Calculated properties

Ga2AlN3 (space group Immm), -0.5% uniaxial strain along [001] by CHGNet 0.3.0 (machine-learned potential) → volume 9.4 Å³/atom